Computed values

Task: estimate the DFT (PBE) result for Pb2Sc2Se5 (P3m1) (P3m1 order with 43% unlike pairs) (remark: doubtful: it includes the strain energy of another functional's geometry).
Answer: energy relative to the P-3m1 order with 29% unlike pairs 29.78 meV/atom

Task: estimate the vdW-DF-C09 result for Ge2V2Te5 (P-3m1) (P-3m1 order with 43% unlike pairs) (remark: doubtful: it includes the strain energy of another functional's geometry).
Answer: energy relative to the P-3m1 order with 29% unlike pairs -13.23 meV/atom

Q: What does optB88-vdW give for Y2Ge2Te5 (P3m1) (P3m1 order with 36% unlike pairs) (remark: doubtful: it includes the strain energy of another functional's geometry)?
A: The energy relative to the P-3m1 order with 29% unlike pairs is 4.792 meV/atom.

Task: estimate the DFT-LDA result for Sc2Ge2Te5 (P3m1) (P3m1 order with 36% unlike pairs) (remark: doubtful: it includes the strain energy of another functional's geometry).
Answer: energy relative to the P-3m1 order with 29% unlike pairs 6.494 meV/atom

Task: estimate the PET-MAD-S 1.6 (machine-learned potential) result for Hg2Sb2Te5 (P-3m1) (P-3m1 order with 43% unlike pairs).
Answer: energy relative to the P-3m1 order with 29% unlike pairs 20.50 meV/atom

Q: What does DFT-LDA give for Ge2As2Te5 (P-3m1) (P-3m1 order with 43% unlike pairs) (remark: doubtful: it includes the strain energy of another functional's geometry)?
A: The energy relative to the P-3m1 order with 29% unlike pairs is 4.383 meV/atom.